Computed values

At the r2SCAN level, monoclinic LaBiNb₂O₈ (space group No. 3) shows a formation energy of -2.85 eV per atom. According to HSE06+D3, K2CN2 (space group C2/m) has a formation energy of -0.58 eV per atom. According to r2SCAN, PdSb5 (space group P-3m1) (no spin) has a formation energy of -0.05 eV per atom. According to LDA, LaGeI (space group P-3m1) has a formation energy of -1.15 eV per atom. According to r2SCAN, hexagonal SrAuGe (space group No. 187) has a formation energy of -0.75 eV per atom. According to r2SCAN, KNaTiO3 (space group C2/c) has a formation energy of -2.68 eV per atom. According to PBEsol, hexagonal Li₂BaPt₃P₃ (space group No. 187) has a formation energy of -0.80 eV per atom. According to vdW-DF-cx, rock-salt SnSb (space group Fm-3m) has a formation energy of -0.02 eV per atom. According to HSE06+D3, trigonal PbHgSeS (space group No. 156) has a formation energy of -0.40 eV per atom. Experiment gives SrZrO3 (Pnma) a formation enthalpy of -1767.3 kJ/mol (298 K). At the r2SCAN level, rhombohedral strontium zirconium trioxide (space group No. 167) shows a formation energy of -3.58 eV per atom. At the r2SCAN level, Zn2H4C(CO3)2 (space group Cm) shows a formation energy of -1.06 eV per atom. At the PBEsol level, rhombohedral Tl₂Ga₂Te₃ (space group No. 166) shows a formation energy of -0.22 eV per atom. At the r2SCAN level, tetragonal MgNiGa₅ (space group No. 123) shows a formation energy of -0.15 eV per atom. At the r²SCAN+rVV10 level, rhombohedral TlNi₂Se₃ (space group No. 166) shows a formation energy of -0.40 eV per atom. According to r2SCAN, LiMgCdIn (space group F-43m) has a formation energy of -0.18 eV per atom. According to r²SCAN+rVV10, YNi2Be2 (space group I4/mmm) has a formation energy of -0.26 eV per atom. At the r2SCAN level, cubic Na₁₀Be₄Si₄O₁₇ (space group No. 215) shows a formation energy of -2.59 eV per atom. According to r²SCAN+D4, tetragonal hafnium silicon selenide (space group No. 129) has a formation energy of -1.12 eV per atom. At the r²SCAN+rVV10 level, trigonal Li₈BaAu (space group No. 164) shows a formation energy of -0.08 eV per atom. According to HSE06, trigonal Cs₂Al₂As₂O₇ (space group No. 164) has a formation energy of -2.18 eV per atom. According to r²SCAN+rVV10, K2Li2Be3F10 (space group P21212) has a formation energy of -3.34 eV per atom. According to r2SCAN, Ta2ReTc (space group Fm-3m) has a formation energy of -0.55 eV per atom. At the r2SCAN level, rhombohedral Ca₂As (space group No. 166) shows a formation energy of -1.02 eV per atom. According to r2SCAN, hexagonal YPd₃H (space group No. 194) has a formation energy of -0.76 eV per atom. At the r2SCAN level, Fe3AlH (space group Pm-3m) shows a formation energy of -0.12 eV per atom. At the r2SCAN level, tetragonal Li₂RhSi₂ (space group No. 141) shows a formation energy of -0.42 eV per atom. According to r²SCAN+D4, Ge(NH3)Br2 (space group Cm) has a formation energy of -0.54 eV per atom. According to r²SCAN+rVV10, hexagonal MoAsTe (space group No. 194) has a formation energy of -0.28 eV per atom. According to r2SCAN, rhombohedral CaMgNb₂O₆ (space group No. 146) has a formation energy of -2.88 eV per atom. At the r2SCAN level, monoclinic Th₂Si(P₂O₇)₃ (space group No. 11) (treated as non-magnetic) shows a formation energy of -2.80 eV per atom. According to r2SCAN, hexagonal ScInS₂ (space group No. 194) has a formation energy of -1.51 eV per atom. As measured, K2O (Fm-3m) has a formation enthalpy of -361.5 kJ/mol (298 K). At the HSE06+D3 level, hexagonal dipotassium monoxide (space group No. 194) shows a formation energy of -1.09 eV per atom.